Computed values

At the DFT-HSE06 level, CO2 (carbon dioxide) (Cmce) (at 1 GPa) shows an electron effective mass of 0.72 m0.

According to r2SCAN+rVV10, MoSnSe4 (Cm) (at 8 GPa) has a R(589 nm) of 50.99 %, an index of refraction at 589 nm of 3.072, an Im(ñ) at 589 nm of 2.914, an index of refraction at 193 nm of 1.808 and an Im(ñ) at 193 nm of 2.559.